Calculated properties

According to DFT (PBEsol), the (001) surface of TiNbCu2 in P2/m (8.8 Å film) has a γ<sub>surf</sub> of 2.29 J/m².

According to DFT (PBEsol), the ReCoSi<sub>2</sub> (001) surface in P2<sub>1</sub> (9.3 Å thin film) has a mean NN distance of 2.341 Å, a slab thickness d between the centres of the outermost atoms of 7.785 Å and a separation of the closest pair of atoms of 2.245 Å.

At the r2SCAN+D4 level, the θ-aluminum(III) oxide (100) surface (11.5 Å thin film) shows a computed energy gap of 5.21 eV. In experiments on bulk Al2O3 (θ, C2/m), the band gap is 7.4 eV.

According to DFT-LDA, N<sub>i</sub>[0] in Ni<sub>3</sub>N (trinickel nitride) in P6<sub>3</sub>22 (24-atom supercell) has a density of states N(E) averaged over approximately E<sub>F</sub> ± 0.4 eV of 0.611 states/eV per atom.

At the PBE0@PBE level, an isolated sheet of SnGeSeTe in Pm (layer count 1) (remark: doubtful) shows an IP of 5.21 eV.

At the DFT (r2SCAN) level, W<sub>6</sub>Ta in P-1 shows a computed energy gap of 0.00 eV.

According to DFT (PBE), the ZrWN<sub>2</sub> (11-20) surface in P-6m2 (3.7 Å thin film) has a γ<sub>surf</sub> of 1.26 J/m².

At the DFT (PBE) level, Cs2PtCl3Br3 in R3m shows a C44 of 4.27 GPa and a highest zone-center phonon frequency of the computed cell of 300.9 1/cm.